Computed values

DSH run on trigonal Al3PAs2 in P3m1, No. 156, +2% uniaxial strain along [1-100] finished: calculated lowest direct bandgap = 2.920 eV
PET-OMat-S (machine-learned potential) run on hexagonal TiNiIn in P6_3/mmc, No. 194 finished: bulk modulus K = 118 GPa
PET-OMat-S (machine-learned potential) run on Na2HgSiSe4 in I-42m finished: average volume per atom = 25.0 A^3/atom
SevenNet-l3i5 (machine-learned potential) run on cubic PtPd6Au in Fm-3m, No. 225 finished: G_VRH = 51.29 GPa, E_Hill = 140.2 GPa, elastic modulus C11 = 212.6 GPa, elastic modulus C12 = 157.0 GPa, elastic modulus C44 = 77.26 GPa, Hill-averaged Poisson ratio = 0.367
DFT (PBEsol) run on Cr2InB in P63/mmc, on the lattice of Cr2AlB finished: min. optical phonon freq. at Γ (imag. as negative) = 89.54 cm-1
DFT (PBEsol) run on ZrPt8 in I4/mmm finished: near-Fermi-level density of states (DOS, window half-width ≈ 0.2 eV) = 0.912 states/eV per atom
HSE06 hybrid DFT run on hexagonal Co6ZnGaSn4 in P6/mmm, No. 191 (remark: doubtful) finished: min. optical phonon freq. at Γ (imag. as negative) = -388.9 cm-1
DFT (PBEsol) run on rhombohedral ScNbP2 in R-3m, No. 166 finished: elastic modulus C13 = 103.0 GPa, elastic modulus C33 = 217.2 GPa, elastic modulus C44 = 119.9 GPa, Hill-averaged Poisson ratio = 0.251, longitudinal sound velocity v_l (polycrystalline) = 7.144 km s⁻¹, polycrystalline shear wave velocity = 4.120 km s⁻¹
PET-OMAD-S (machine-learned potential) run on cubic Sr2HfAlO6 in Fm-3m, No. 225 finished: min. optical phonon freq. at Γ (imag. as negative) = -45.67 cm-1
r2SCAN meta-GGA run on rhombohedral Al2B3N5 in R3m, No. 160, -1.5% biaxial strain in the (0001) plane finished: a = 2.746 Å, unit cell dimension c = 34.34 Å, mass per unit volume = 3.475 g cm⁻³, mean nearest-neighbour (NN) spacing = 1.615 Å, shortest center-to-vertex distance in the B coordination polyhedron = 1.520 Å, maximum first-shell B–neighbour separation r_max = 1.673 Å
HSE06 hybrid DFT run on tetragonal MgCd4O5 in I4/m, No. 87, +2% biaxial strain in the (100) plane finished: calculated lowest direct bandgap = 2.467 eV, E(ε) − E(0) = 6.075 meV atom⁻¹, mean in-plane stress (negative in compression) = 3.768 GPa
r2SCAN meta-GGA run on tetragonal TiPt4Al3 in I4/mmm, No. 139 finished: formation energy = -1.00 eV per atom